[HSE06-D3(BJ)//r2SCAN+rVV10] α-quartz SiO2(0001) with 9.7 geminal OH groups per nm², etch step (*O)2Si(OH)2 + HF(g) + HF(g) → (*O)SiF(OH)2 + *OH + HF(g) (HF breaking the Si-O back bond, with a second HF as the proton's relay), periodic surface cell, 1.44 nm² in area (remark: not checked against measurements): co-adsorption energy of both molecules before reaction (negative if bound) = -1.11 eV, E_rxn, isolated reactants to isolated products = 0.51 eV, ΔE_rxn (separated reactants → separated products, most favourable site found) = -0.12 eV, reaction energy from the separated reactants to the adsorbed products, before desorption = 0.13 eV
[ωB97M-V//r2SCAN+rVV10 with a CCSD(T) cluster correction] H-terminated Si(111) with one H per top-layer Si atom, etch step (*Si)2SiF2 + HF(g) + HF(g) → (*Si)SiF3 + *SiH + HF(g) (HF breaking the Si-Si back bond, with a second HF as the proton's relay; once the site has reacted with 1 HF), periodic surface cell, 1.15 nm² in area (remark: not checked against measurements): co-adsorption energy of both molecules before reaction (negative if bound) = -0.62 eV, E_rxn, isolated reactants to isolated products = -1.27 eV, reaction energy from the separated reactants to the adsorbed products, before desorption = -1.49 eV, desorption energy of the volatile product = 0.21 eV